DFT results

Within r2SCAN, interstitial Ir in amorphous HfO2 (net charge 0, mean of per-cell minimum-energy sites) (remark: this method missed its lab check; a learned potential made the glass) is found to have a distance from Ir to its nearest atom of 2.02 Å.
interstitial Ir in amorphous Al2O3 (net charge +2, mean of per-cell minimum-energy sites) was studied in r2SCAN (remark: this method missed its lab check; a learned potential made the glass), where its distance from Ir to its nearest atom equals 2.00 Å.
Within PBEsol, Ir on Rh's site at the 1/2⟨110⟩ 60° dislocation in Rh in Fm-3m (Burgers vector 1/2⟨110⟩, line along ⟨110⟩, glide plane (111), one defect per 8.0 Å of line) is found to have a distance from Ir to its nearest atom (in the bulk) of 2.67 Å and a Löwdin charge of Ir (in the bulk) of 0.24 e.